{"formula": "4H-carborundum", "case": "N-Ti pair (N(i)–Ti(Si)), 4H polytype, charge 0, spin 1/2, on the quasi-cubic site of Si, about Cs symmetry, nucleus: Si with 4 C at 1.85 to 1.90 Å, 4.14 Å from the atom with the most spin, mean of 2 alike", "xc": "DD-PBE0 on HSE06 geometries", "remark": "the isotropic part lacks core polarization", "isotropic ²⁹Si hyperfine coupling a [MHz]": -9.49, "axial ²⁹Si hyperfine coupling b (A∥ = a + 2b) [MHz]": -1.55}